| Compound | Symmetry | experiment | Theory | Remark | ΔEf [eV atom⁻¹] |
|---|---|---|---|---|---|
| Ba₅MgTe₅S | Cm, no. 8 | - | BEEF-vdW | doubtful: it includes the strain energy of another functional's geometry | -1.68 |
| NiS2 | P-3m1 | NiS2 (cubic, Pa-3): formation enthalpy -131.38 kJ/mol (298.15 K) | HSE06+D3(BJ) | doubtful: it includes the strain energy of another functional's geometry | -0.38 |
| AgSbF4 | P4/mmm | - | LAK | - | -2.16 |
| Co5Ni7 | C2/m | - | PBEsol | - | -0.01 |
| YNi₂Mg₃ | P6/mmm, no. 191 | - | optB86b-vdW | - | -0.14 |
| WPtNi₂Al₄ | R3m, no. 160 | - | LDA | doubtful: it includes the strain energy of another functional's geometry | -0.48 |
| Ga₂AlAs₃ | C222, no. 21 | - | GAM | - | -0.15 |
| Ti₃GaC | Pm-3m, no. 221 | - | PBEsol | - | -0.70 |
| AuHg₂AlSe₄ | I-42m, no. 121 | - | OFR2 | doubtful: it includes the strain energy of another functional's geometry | -0.36 |
| Ti₅Ga₃ | Cmmm, no. 65 | - | HSE06 | - | -0.41 |
| AuAgBr₅ | C2/m, no. 12 | - | SevenNet-0 (machine-learned potential) | - | -0.29 |
| Sr₂Ca₂SbBiSe | I4mm, no. 107 | - | HSE06 | - | -1.33 |